Compound & Case & Method & Remark & Energy per atom relative to the bulk metal [eV] \\
\hline
cluster of 3 Co atoms on Ta(110) & lowest form found, unreacted with the surface & r²SCAN+rVV10 & this method missed its lab check; the reference is hcp Co, though this method puts fcc lower & 0.23 \\